Calculated properties

crystal & system & theory & electron affinity (EA) [eV] \\
\hline
3R-ScAgO2(11-20) slab & 6.4 Å film & PBEsol & 2.65 \\
ZrReS4 & Bi substituting for Re in a sheet, 1 in 6 & HSE06 & 5.86 \\